DFT results

the reaction Ni(CH3CH(CH2)CH3)Cl* + H* → NiCl* + CH3CH(CH3)CH3* on Al-terminated Ni2Al3(10-11) by RPBE//rev-vdW-DF2 (remark: the path may rise further; only an estimate, as no saddle converged) => reaction barrier referenced to the separately adsorbed reactants 0.95 eV
amorphous-phase In₂O₃, In atom (bonded to 6 O at 2.14 to 2.27 Å), defect-free, quenched sample 7 by r2SCAN with semicore states (remark: such values missed their lab check, which had only other elements; a learned potential made the glass) => C_Q(¹¹⁵In) 137 MHz